{"formula": "third transition state in the aqueous cleavage of the Si-H bond of Si(SiH3)(CH3)(OH)-H (a cluster model of silicon with carbon) by F⁻", "case": "3 further explicit waters, etchant at 1 mol/L, associative path; at this point: H transfer", "xc": "ωB97M-V/SMD//B3LYP-D4", "q_IAO(central Si) [e]": 1.45, "charge of the departing H atom in the intrinsic atomic orbital basis [e]": -0.44}
{"formula": "gas-phase reaction SiF3(NEtMe) → SiF3 + NEtMe", "xc": "a collision-limit estimate on PBE0-D3(BJ)", "remark": "not checked against measurements", "log10 of an upper bound on the high-pressure rate constant in s⁻¹ at 200 °C": -26.6, "log10 of an upper bound on the high-pressure rate constant in s⁻¹ at 300 °C": -18.6, "log10 of an upper bound on the high-pressure rate constant in s⁻¹ at 400 °C": -12.9}
{"formula": "low-density a-InGaZnO4 (ρ = 4.75 g/cm³)", "case": "O atom (neighbours Zn at 1.96 Å (which has 4 O), Zn at 2.02 Å (4 O), In at 2.12 Å (3 O), Zn at 2.13 Å (4 O); 3.42 Å from the defect) at an O vacancy (charge +1; the missing O was bonded to 1 In, 1 Ga and 1 Zn; nearest metals In at 1.8 Å, Zn at 2.0 Å, Ga at 2.8 Å, In at 3.6 Å and Zn at 4.0 Å)", "xc": "HSE06 on r2SCAN geometries", "remark": "a learned potential made the glass; this form is never the stable one in HSE06", "spin-up minus spin-down s-electron count in the atomic PAW sphere [electrons]": 0.007, "p spin population ρ_p inside the atom's PAW sphere [electrons]": 0.097}
{"formula": "Pt2Si(101)", "sg": "I4/mmm, #139", "case": "16.4 Å slab, relaxed in the 1×1 cell, cut between atomic planes 1.64 Å apart, with Pt outermost on both sides", "xc": "r2SCAN", "work function [eV]": 5.0, "expt.": "Pt2Si (I4/mmm): work function = 5.6 eV (approximate mid-value of reported values)"}
{"formula": "gallium-doped Hf0.5Zr0.5O2, antipolar orthorhombic phase (Pbca), 6.25% of cation sites doped, 1.56% of oxygen sites vacant as compensation", "case": "coherent with the (111) plane of the polar phase at 0% biaxial strain, in its own most stable orientation, one SQS supercell (Hf15Zr15Ga2O63)", "xc": "r2SCAN", "remark": "not checked against measurements", "energy above the polar Pca2_1 film [meV per formula unit]": 0.4}
{"formula": "Pt adatom on free-standing O-doped 1H-MoTe2 monolayer (one upper-face Te replaced by O)", "xc": "r2SCAN+rVV10", "remark": "not checked against measurements; a trap on the path costs more to leave; from below, a trap on the path costs more to leave", "ΔE‡ for downward passage through the sheet, relative to the landing site on the upper face [eV]": 0.49, "ΔE‡ for upward passage through the sheet, relative to the landing site on the lower face [eV]": 0.78}
{"formula": "gas-phase reaction Ru(chd)(CO)2 + SiH3NHSiH3 → RuH(N(SiH3)2)(chd)(CO)2", "case": "second reactant: a molecular model of an imide bridge; surface modeled: silicon nitride; chd: 1,3-cyclohexadiene", "xc": "ωB97X-D3(BJ)", "remark": "the new group bends back onto the metal, which a surface may not allow; a species has a lower, rearranged form", "H···N separation in the product after cleavage of this bond [Å]": 2.76, "H–N Mayer bond order in the product (broken bond)": 0.00, "product Ru-H bond length (bond formed by the reaction) [Å]": 1.59, "Mayer bond index for the Ru-H bond formed in the product": 0.86, "product Ru-N bond length (bond formed by the reaction) [Å]": 2.14, "Mayer bond index for the Ru-N bond formed in the product": 0.44}
{"formula": "a single W adatom on Mo(110)", "case": "unreacted with the surface", "xc": "RPBE", "remark": "the same calculation in r2SCAN+rVV10 missed its lab check", "E_b = E_slab + E_atom − E_slab+atom [eV]": 6.09}
{"formula": "brookite (TiO2)_8 containing 1 substitutional Sn at Ti positions", "case": "P1, fully optimized at zero pressure", "xc": "HSE06 on r2SCAN+rVV10 geometries", "remark": "not checked against measurements; the brookite cell's phonons weren't tested", "theoretical electronic band gap [eV]": 4.1}
{"formula": "clean (0001) surface of ruthenium", "case": "reaction [C5H14NSi]* + Hf(OiPr)4 → OiPr* + [C5H14NSi]Hf(OiPr)3* (Hf(OiPr)4 = tetraisopropoxohafnium) at a full inhibitor layer of (dimethylamino)trimethylsilane (bound by SiMe3(NMe2) → SiC5H14N* + ½ H2; 1.9 per nm²), 1.57 nm² supercell, gas pressure 10 Pa", "xc": "transition-state theory on rev-vdW-DF2//r2SCAN+rVV10", "remark": "not checked against measurements; an unconfirmed saddle; with estimated vibrations", "log10 of the rate constant from the adsorbed state in s⁻¹ at 250 °C": -4.2}
{"formula": "a free-standing (010) film of 6 cation layers cut from polar orthorhombic (Pca21) HfO2", "case": "polar axis c, with 2 × (O replaced by NH) on each face per 26 Å² cell", "xc": "r2SCAN+rVV10", "remark": "not checked against measurements", "in-plane surface stress τ in the direction of the 5.04 Å cell vector (positive in tension) [N/m]": -0.83, "tension-positive surface stress at right angles to the cell's 5.04 Å side [N/m]": 1.37, "magnitude of the surface shear stress along the 5.04 Å cell edge [N/m]": 0.04}
{"formula": "the third transition state in the aqueous cleavage of the Si-Ge bond of SiH(GeH3)(SiH3)-GeH3 (a cluster model of SiGe) by HF", "case": "3 further explicit waters, etchant at 1 mol/L, associative path; at this point: H transfer", "xc": "ωB97M-V/SMD//B3LYP-D4", "Wiberg index of the scissile Si–Ge bond to the leaving group": 0.04, "q_IAO(central Si) [e]": 0.73, "charge of the departing Ge atom in the intrinsic atomic orbital basis [e]": -0.12}